Simulation summary

With DFT-PBEsol, we obtain for stannite Cu2ZnGeSe4 (I-42m, #121) (+1.5% equibiaxial strain in (110)) an energy relative to the unstrained cell of 3.514 meV/atom and a mean in-plane stress, positive in tension of 1.754 GPa. Calculations on Ge6Se5Te (C2/m, #12) (ε_[010] = +0.5%, uniaxial) with MACE-MPA-0 (machine-learned potential) yield an energy relative to the unstrained cell of 0.097 meV/atom and a uniaxial stress, positive in tension of 0.260 GPa. Calculations on LiScPdGe (P-43m) (-1.5% biaxial strain in the (111) plane, other dimensions held) with PET-MAD-S 1.6 (machine-learned potential) yield an energy relative to the unstrained cell of 4.960 meV/atom and a mean in-plane stress, positive in tension of -3.351 GPa. Calculations on gamma-Nb4N3 (I4/mmm, #139) (ε_[110] = -1.5%, uniaxial) with PET-OMat-S (machine-learned potential) yield an energy relative to the unstrained cell of 2.603 meV/atom and a uniaxial stress, positive in tension of -4.553 GPa. With BEEF-vdW, we obtain for Pt3TiTeSe7 (Cm) (+1.6% biaxial strain in the (001) plane) (remark: doubtful: it relaxed to a cell whose proportions differ from the given one's by over 8%) an energy relative to the unstrained cell of 1.766 meV/atom and a mean in-plane stress, positive in tension of 0.756 GPa. With DFT (r2SCAN), we obtain for Ba2Sr4N3H3 (C2/m, #12) (+1.5% equibiaxial strain in (010)) an energy relative to the unstrained cell of 2.228 meV/atom and a mean in-plane stress, positive in tension of 1.129 GPa. With rigid-ion Morse (force field), we obtain for ilmenite-type ZnTiO3 (+1% equibiaxial strain in (0001)) an energy relative to the unstrained cell of 2.634 meV/atom and a mean in-plane stress, positive in tension of 4.006 GPa. Calculations on Hg2Zn2S3Te (R3m) (-0.5% biaxial strain in the (11-20) plane) with Stillinger-Weber (force field) yield an energy relative to the unstrained cell of 0.433 meV/atom and a mean in-plane stress, positive in tension of -0.554 GPa. With PET-OMat-S (machine-learned potential), we obtain for ScInAl2N4 (P3m1, #156) (ε_[0001] = -2%, uniaxial) an energy relative to the unstrained cell of 3.467 meV/atom and a uniaxial stress, positive in tension of -4.077 GPa. Calculations on C4H20Cl6Ir2O6 (P-1) (+1.6% biaxial strain in the (001) plane, other dimensions held) with rVV10 yield an energy relative to the unstrained cell of 0.717 meV/atom and a mean in-plane stress, positive in tension of 0.607 GPa. With DFT-PBEsol, we obtain for Ba2LaNbO6 (C2/m, #12) (ε_[010] = +3%, uniaxial) an energy relative to the unstrained cell of 5.644 meV/atom and a uniaxial stress, positive in tension of 3.946 GPa. Calculations on Ba2SrY3Ag3Sn3 (Imm2, #44) (+2% equibiaxial strain in (100)) with SevenNet-l3i5 (machine-learned potential) yield an energy relative to the unstrained cell of 2.062 meV/atom and a mean in-plane stress, positive in tension of 0.547 GPa. Calculations on Ti3Fe2Pd (P4/mmm, #123) (+3% equibiaxial strain in (001)) with MACE-MPA-0 (machine-learned potential) yield an energy relative to the unstrained cell of 8.039 meV/atom and a mean in-plane stress, positive in tension of 3.332 GPa. With PET-OMAD-S (machine-learned potential), we obtain for wurtzite CdS (P63mc) (+1% uniaxial strain along [1-100]) an energy relative to the unstrained cell of 0.358 meV/atom and a uniaxial stress, positive in tension of 0.473 GPa. Calculations on CsSn2Br5 (I4/mcm) (-3% uniaxial strain along [110]) with CHGNet 0.3.0 (machine-learned potential) yield an energy relative to the unstrained cell of 0.845 meV/atom and a uniaxial stress, positive in tension of -0.251 GPa. With CHGNet 0.3.0 (machine-learned potential), we obtain for Mn2Ru5RhGa4 (Cm, #8) (+1% equibiaxial strain in (010)) (remark: not the ground state) an energy relative to the unstrained cell of 1.184 meV/atom and a mean in-plane stress, positive in tension of 1.430 GPa. Calculations on Li2MoF6 (P312) (-1.5% biaxial strain in the (0001) plane) with PET-OMat-S (machine-learned potential) yield an energy relative to the unstrained cell of 1.520 meV/atom and a mean in-plane stress, positive in tension of -1.398 GPa. Calculations on C7H11NO5 (P-1, #2) (ε_[010] = +1%, uniaxial) with r²SCAN+D3(BJ) yield an energy relative to the unstrained cell of 0.033 meV/atom and a uniaxial stress, positive in tension of 0.124 GPa. With PET-OMat-S (machine-learned potential), we obtain for Cu2CrSiSe4 (Pmn21, #31) (+3.6% equibiaxial strain in (100)) an energy relative to the unstrained cell of 14.79 meV/atom and a mean in-plane stress, positive in tension of 2.962 GPa. With PET-OMat-S (machine-learned potential), we obtain for La2YIn3S6 (C2/m) (+2.25% biaxial strain in the (010) plane) an energy relative to the unstrained cell of 6.825 meV/atom and a mean in-plane stress, positive in tension of 1.670 GPa. Calculations on BrI (Cmcm, #63) (-3% biaxial strain in (001), no Poisson relaxation) with HSE06+D3 (remark: doubtful: two programs disagree under rev-vdW-DF2) yield an energy relative to the unstrained cell of 2.875 meV/atom. Calculations on Zn3Hg2S4Te (Imm2, #44) (+1.6% equibiaxial strain in (001)) with PET-MAD-S 1.6 (machine-learned potential) yield an energy relative to the unstrained cell of 2.321 meV/atom and a mean in-plane stress, positive in tension of 0.954 GPa. Calculations on Ga6AlAs6Sb (R3m, #160) (+3% biaxial strain in (11-20), no Poisson relaxation) with DFT-PBEsol yield an energy relative to the unstrained cell of 18.93 meV/atom and a mean in-plane stress, positive in tension of 4.186 GPa. Calculations on LiLa2FeO6 (R-3, #148) (ε_[0001] = +1.5%, uniaxial) with SevenNet-0 (machine-learned potential) (remark: not the ground state) yield an energy relative to the unstrained cell of 0.862 meV/atom and a uniaxial stress, positive in tension of 1.534 GPa. With DFT (r2SCAN), we obtain for BaSrPbF6 (Imm2) (-2% uniaxial strain along [100]) an energy relative to the unstrained cell of 1.856 meV/atom and a uniaxial stress, positive in tension of -1.451 GPa. With DFT-PBEsol, we obtain for Ga4AlAs2Sb3 (Imm2, #44) (-2% equibiaxial strain in (100)) an energy relative to the unstrained cell of 8.528 meV/atom and a mean in-plane stress, positive in tension of -2.555 GPa. With MACE-MPA-0 (machine-learned potential), we obtain for WP2 (Cmc21, #36) (+6.75% shear deformation between [001] and [100]) an energy relative to the unstrained cell of 30.11 meV/atom and a shear stress of 9.657 GPa. With DFT (r2SCAN), we obtain for CdZn2STe2 (C222, #21) (+2% equibiaxial strain in (001)) an energy relative to the unstrained cell of 5.168 meV/atom and a mean in-plane stress, positive in tension of 1.632 GPa. Calculations on Sc2IrCoGa4 (Amm2) (-1% biaxial strain in the (001) plane) with SevenNet-0 (machine-learned potential) yield an energy relative to the unstrained cell of 1.670 meV/atom and a mean in-plane stress, positive in tension of -1.650 GPa. With EAM (force field), we obtain for W3Pb (Pm-3n, #223) (+1.5% equibiaxial strain in (111)) an energy relative to the unstrained cell of 9.483 meV/atom and a mean in-plane stress, positive in tension of 5.099 GPa. Calculations on Bi2SbTe3 (P-3m1, #164) (ε_[0001] = -3%, uniaxial) with r²SCAN+D3(BJ) yield an energy relative to the unstrained cell of 2.711 meV/atom and a uniaxial stress, positive in tension of -0.863 GPa. Calculations on KReBr6 (R-3) (-3% biaxial strain in the (0001) plane) with PET-OMat-S (machine-learned potential) yield an energy relative to the unstrained cell of 3.008 meV/atom and a mean in-plane stress, positive in tension of -0.454 GPa.